{"compound": "SiIN(C(CH3)(NCH(CH3)2))(CH(CH3)2) adsorbed on Si-terminated CoSi2(111)", "method": "rev-vdW-DF2", "minimum bond length from adsorbed-species nitrogen to surface silicon [Å]": 1.95, "minimum bond length from adsorbed-species silicon to surface cobalt [Å]": 2.19, "shortest bond from adsorbate Si to surface Si [Å]": 2.31, "r_max(C–C), adsorbate-internal bonds [Å]": 1.53, "longest C–N bond in the adsorbed species [Å]": 1.50, "adsorbate N–Si bond length [Å]": 1.82}